First-principles data

orthorhombic FrEuI3 [Cmcm, No. 63] by r2SCAN+rVV10 shifted to the HSE06 gap -> refractive index at 589 nm (along a) 1.88, refractive index at 589 nm (along b) 1.85, refractive index at 589 nm (along c) 1.87
Zn2CrV3O8 [R-3] by r2SCAN+U -> electrons per atom (filled shells, Zn 3d) 9.9, band centre from the valence band top (filled shells, Zn 3d) -6.11 eV, electrons per atom (filled shells, Cr 3d) 4.1, band centre from the valence band top (filled shells, Cr 3d) -3.11 eV, electrons per atom (filled shells, V 3d) 3.1, band centre from the valence band top (filled shells, V 3d) -2.55 eV